Simulation summary

r2SCAN+U run on 12R-Cs2NaFeF6 finished: density = 4.43 g/cm³, energy above competing phases = -36 meV/atom
r2SCAN+U run on La2NiRhO6 [P21/c] finished: density = 7.24 g/cm³, energy above competing phases = -26 meV/atom
hybrid DFT (HSE06) run on boron trioxide [Fmm2] finished: density = 1.92 g/cm³; vs experiment: B2O3 (amorphous, vitreous): density 1.8766 g/cm³ (273 K)
DFT (r2SCAN) run on NpCo2Al [Fm-3m] finished: density = 10.35 g/cm³, energy above competing phases = 84 meV/atom, cohesive energy = 4.56 eV/atom, states at Fermi level = 0.87 per eV per atom
DFT (r2SCAN) run on RbBaGdH6 [P-62m] finished: density = 4.58 g/cm³, energy above competing phases = 27 meV/atom, cohesive energy = 2.85 eV/atom
DFT (r2SCAN) run on PbSiO3 [P212121] finished: density = 5.95 g/cm³, energy above competing phases = 26 meV/atom, cohesive energy = 5.55 eV/atom; vs experiment: PbSiO3 (phase not stated): density 6.49 g/cm³ (given as specific gravity)
DFT (r2SCAN) run on Ba3FeO5 [I4/mcm] finished: density = 5.86 g/cm³, energy above competing phases = 9 meV/atom, cohesive energy = 5.28 eV/atom
DFT (r2SCAN) run on Mn3Cu6Ge4 [P6/mmm] finished: density = 7.45 g/cm³, cohesive energy = 3.60 eV/atom, states at Fermi level = 0.31 per eV per atom
DFT (r2SCAN) run on YZr4Pb3Se [Cmcm] finished: density = 9.18 g/cm³, energy above competing phases = 7 meV/atom, cohesive energy = 4.96 eV/atom, states at Fermi level = 0.48 per eV per atom
DFT (PBE) run on Cs4PtGe4 [I-4] finished: density = 4.28 g/cm³, energy above competing phases = 0 meV/atom, cohesive energy = 2.86 eV/atom
r2SCAN+rVV10 run on ScBr2Cl [C2/m] finished: density = 3.43 g/cm³, energy above competing phases = 6 meV/atom, cohesive energy = 4.26 eV/atom
DFT (PBE) run on pyrochlore PTO finished: density = 7.27 g/cm³, energy above competing phases = 197 meV/atom, cohesive energy = 5.64 eV/atom, states at Fermi level = 0.48 per eV per atom; vs experiment: PbTiO3 (P4mm): density 7.9 g/cm³ (single crystal)
DFT (PBE) run on HB2O2 [I-42d] finished: density = 0.56 g/cm³, energy above competing phases = 143 meV/atom, cohesive energy = 5.66 eV/atom
DFT (r2SCAN) run on FeTi3N3 [P4/mmm] finished: density = 5.79 g/cm³, energy above competing phases = 83 meV/atom, cohesive energy = 6.31 eV/atom, states at Fermi level = 0.39 per eV per atom
DFT (r2SCAN) run on CsNaNiP2 [Cmcm] finished: density = 3.84 g/cm³, energy above competing phases = 6 meV/atom, cohesive energy = 3.20 eV/atom
DFT (r2SCAN) run on PbHfF6 [Fm-3m] finished: density = 4.68 g/cm³, energy above competing phases = 61 meV/atom, cohesive energy = 5.29 eV/atom
r2SCAN+U run on RbFePdF6 [P4/nmm] finished: density = 4.30 g/cm³, energy above competing phases = 23 meV/atom
DFT (PBE) run on CeBC8 [C2/m] finished: density = 3.62 g/cm³, energy above competing phases = 60 meV/atom, cohesive energy = 7.43 eV/atom, states at Fermi level = 0.48 per eV per atom
DFT (PBE) run on Y2ScB6 [P6/mmm] finished: density = 4.64 g/cm³, cohesive energy = 6.20 eV/atom, states at Fermi level = 0.35 per eV per atom
DFT (r2SCAN) run on MgAg4Al3 [Im-3m] finished: density = 6.78 g/cm³, energy above competing phases = 58 meV/atom, cohesive energy = 3.04 eV/atom, states at Fermi level = 0.28 per eV per atom
DFT (r2SCAN) run on table salt [P42/mnm] finished: density = 1.59 g/cm³, energy above competing phases = 114 meV/atom, cohesive energy = 3.17 eV/atom; vs experiment: NaCl (Fm-3m): cohesive energy 153 kcal/mol; NaCl (rocksalt, Fm-3m): density 2.2 g/cm³ (298 K)
DFT (PBE) run on Ni3Sn-type LaAl3 [P63/mmc] finished: density = 4.08 g/cm³, energy above competing phases = -24 meV/atom, cohesive energy = 4.08 eV/atom, states at Fermi level = 0.37 per eV per atom; vs experiment: density 4.12 g/cm³ (X-ray density)
r2SCAN+U run on KCrBr2F2 [P-62m] finished: density = 3.54 g/cm³, energy above competing phases = 19 meV/atom
DFT (r2SCAN) run on Cs4Fe3RuO8 [P-4] finished: density = 5.09 g/cm³, energy above competing phases = 95 meV/atom, cohesive energy = 4.43 eV/atom
DFT (PBE) run on caesium oxide [R-3m] finished: density = 3.93 g/cm³, energy above competing phases = -123 meV/atom, cohesive energy = 2.50 eV/atom; vs experiment: density 4.65 g/cm³ (hexagonal, 298 K), cohesive energy 2.5 eV per atom
r2SCAN+rVV10 run on GdAlI [P-3m1] finished: density = 5.66 g/cm³, cohesive energy = 4.18 eV/atom, states at Fermi level = 0.27 per eV per atom
DFT (r2SCAN) run on MgBe2H6 [F222] finished: density = 0.74 g/cm³, energy above competing phases = 52 meV/atom, cohesive energy = 2.69 eV/atom
r2SCAN+U run on RbMnZrF7 [Cmcm] finished: density = 3.99 g/cm³, energy above competing phases = -7 meV/atom
r2SCAN+U run on LiFe2O3 [P-1] finished: density = 4.99 g/cm³, states at Fermi level = 0.107 per eV per atom
DFT (r2SCAN) run on AgMo4O6F14 [P-1] finished: density = 3.68 g/cm³, energy above competing phases = 5 meV/atom, cohesive energy = 4.58 eV/atom
r2SCAN+rVV10 run on Zr2CCl2 [R-3m] finished: density = 4.81 g/cm³, energy above competing phases = -128 meV/atom, cohesive energy = 6.25 eV/atom, states at Fermi level = 0.28 per eV per atom
DFT (r2SCAN) run on PaPtSi [I41md] finished: density = 12.70 g/cm³, energy above competing phases = 22 meV/atom, cohesive energy = 6.61 eV/atom, states at Fermi level = 1.02 per eV per atom